We ran DFT-r2SCAN on a Ga dopant on a Sn site in A15 SnNb₃ (1 in 8) and found that its a-axis lattice constant is 5.288 Å, its average distance from the impurity site to the 12 nearest atoms is 2.883 Å and its ΔV_atom/V_atom is -0.945 %.

When an As dopant on a Ge site (7-fold site) in Al₆PtY₂Ge₄ [R3̄m] (1 in 16) is calculated with DFT-r2SCAN, the a-axis lattice constant is 4.179 Å, the lattice constant c is 51.37 Å, the average distance from the impurity site to the 7 nearest atoms is 2.804 Å and the ΔV_atom/V_atom is -0.044 %.